Simulation summary

Within DFT-PBEsol, the (0001) face of CoCu$_{2}$ (P-3m1) (6.3 Å film) is found to have a density of states within about 0.2 eV of the Fermi level of 1.129 states/eV per atom, a spin polarisation near the Fermi level of -67.15 % and a largest spin moment on one atom of 1.600 μB.

Within DFT-PBE, the (110) surface of L10 FePd (P4/mmm) (15.3 Å film) is found to have a density of states within about 0.2 eV of the Fermi level of 0.824 states/eV per atom, a spin polarisation near the Fermi level of -63.88 % and a largest spin moment on one atom of 3.123 μB.

Within DFT-PBEsol, the (11-20) face of AuCuSn$_{2}$ (P-3m1) (4.2 Å film) is found to have a density of states within about 0.2 eV of the Fermi level of 0.486 states/eV per atom.

Within DFT-PBEsol, the (100) face of SnSb (I-4m2) (5.9 Å film) is found to have a density of states within about 0.2 eV of the Fermi level of 0.483 states/eV per atom.

Within DFT-PBEsol, the (0001) face of hcp Fe (5.7 Å film) (remark: doubtful) is found to have a density of states within about 0.2 eV of the Fermi level of 1.204 states/eV per atom.

Within DFT-PBE, the (001) face of Zr$_{3}$CN$_{2}$ (I4/mmm) (20.8 Å film) is found to have a density of states within about 0.2 eV of the Fermi level of 0.253 states/eV per atom.

A (001)-oriented slab of HfC (about 12 Å thick) was studied in DFT-PBE, where its density of states within about 0.2 eV of the Fermi level equals 0.146 states/eV per atom.

Within DFT-PBE, ordered W$_{0.5}$Mo$_{0.5}$ (Cmmm) is found to have a density of states within about 0.2 eV of the Fermi level of 0.547 states/eV per atom and a mean Fermi velocity of 7.615 10⁵ m/s.

Within DFT (r2SCAN), a (0001)-oriented slab of Ag$_{2}$Cu (about 13 Å thick ({111} on the underlying cubic axes), with Au for the outermost Ag) is found to have a density of states within about 0.2 eV of the Fermi level of 0.269 states/eV per atom.

Within DFT (LDA), the (110) face of Al$_{2}$Ru (Fm-3m) (10.2 Å film) is found to have a density of states within about 0.2 eV of the Fermi level of 0.450 states/eV per atom.

Within DFT (r2SCAN), the (001) face of PtGa (P2$_{1}$3) (5.0 Å film) (remark: doubtful) is found to have a density of states within about 0.2 eV of the Fermi level of 0.429 states/eV per atom.

Within DFT (r2SCAN), the (10-10) face of Re$_{2}$C (P6$_{3}$/mmc) (7.4 Å film) is found to have a density of states within about 0.2 eV of the Fermi level of 0.542 states/eV per atom.